Task: estimate the scalar-relativistic PBE0 result for an isolated pair of neutral Al atoms (lowest electronic state found, spin-unrestricted) (remark: unlike r2SCAN's).
Answer: net number of unpaired electrons at 0.15 Å 0.00

Task: estimate the scalar-relativistic r²SCAN result for an isolated pair of neutral P and Au atoms (lowest electronic state found, spin-unrestricted).
Answer: net number of unpaired electrons at 1.2 Å 2, net number of unpaired electrons at 1.3 Å 2, net number of unpaired electrons at 1.4 Å 2, net number of unpaired electrons at 1.5 Å 2, net number of unpaired electrons at 1.6 Å 2 and net number of unpaired electrons at 1.8 Å 2

Q: What does scalar-relativistic LDA give for a pair of neutral N and Fe atoms in vacuum (lowest electronic state found, spin-unrestricted) (remark: unlike r2SCAN's)?
A: The net number of unpaired electrons at 0.35 Å is 1, the net number of unpaired electrons at 0.4 Å is 1, the net number of unpaired electrons at 0.45 Å is 1, the net number of unpaired electrons at 0.5 Å is 1, the net number of unpaired electrons at 1.3 Å is 1 and the net number of unpaired electrons at 1.4 Å is 1.

Task: estimate the scalar-relativistic r²SCAN result for a pair of neutral Ar and Ba atoms in vacuum (lowest electronic state found, spin-unrestricted).
Answer: net number of unpaired electrons at 2.6 Å 0.00, net number of unpaired electrons at 2.8 Å 0.00, net number of unpaired electrons at 3 Å 0.00, net number of unpaired electrons at 3.25 Å 0.00, net number of unpaired electrons at 3.5 Å 0.00 and net number of unpaired electrons at 3.75 Å 0.00

Q: What does scalar-relativistic LDA give for a pair of neutral Tc and Bi atoms in vacuum (lowest electronic state found, spin-unrestricted) (remark: unlike r2SCAN's)?
A: The net number of unpaired electrons at 2.4 Å is 2.

Q: What does scalar-relativistic r²SCAN give for a pair of neutral Na and Ti atoms in vacuum (lowest electronic state found, spin-unrestricted)?
A: The net number of unpaired electrons at 0.125 Å is 3, the net number of unpaired electrons at 0.15 Å is 3, the net number of unpaired electrons at 0.2 Å is 1, the net number of unpaired electrons at 0.25 Å is 1, the net number of unpaired electrons at 0.3 Å is 1 and the net number of unpaired electrons at 0.35 Å is 1.

Q: What does scalar-relativistic CCSD(T) give for an isolated pair of neutral Ti and La atoms (lowest electronic state found, spin-unrestricted) (remark: unlike r2SCAN's)?
A: The net number of unpaired electrons at 1.5 Å is 1.

Task: estimate the scalar-relativistic r²SCAN result for a pair of neutral Xe and Au atoms in vacuum (lowest electronic state found, spin-unrestricted).
Answer: net number of unpaired electrons at 1.6 Å 1, net number of unpaired electrons at 1.8 Å 1, net number of unpaired electrons at 2 Å 1, net number of unpaired electrons at 2.2 Å 1, net number of unpaired electrons at 2.4 Å 1 and net number of unpaired electrons at 2.6 Å 1

Task: estimate the scalar-relativistic MP2 result for an isolated pair of neutral N and Hf atoms (lowest electronic state found, spin-unrestricted) (remark: unlike r2SCAN's).
Answer: net number of unpaired electrons at 0.45 Å 1

Q: What does scalar-relativistic MP2 give for an isolated pair of neutral Ta and Bi atoms (lowest electronic state found, spin-unrestricted) (remark: unlike r2SCAN's)?
A: The net number of unpaired electrons at 1.2 Å is 0.00, the net number of unpaired electrons at 2 Å is 0.00, the net number of unpaired electrons at 2.2 Å is 0.00 and the net number of unpaired electrons at 2.4 Å is 0.00.

Task: estimate the scalar-relativistic r²SCAN result for a pair of neutral Sr and Zr atoms in vacuum (lowest electronic state found, spin-unrestricted).
Answer: net number of unpaired electrons at 0.7 Å 2, net number of unpaired electrons at 0.8 Å 2, net number of unpaired electrons at 0.9 Å 2, net number of unpaired electrons at 1 Å 2, net number of unpaired electrons at 1.1 Å 0.00 and net number of unpaired electrons at 1.2 Å 2

Q: What does scalar-relativistic LDA give for a pair of neutral Zr and Ag atoms in vacuum (lowest electronic state found, spin-unrestricted) (remark: unlike r2SCAN's)?
A: The net number of unpaired electrons at 0.4 Å is 1.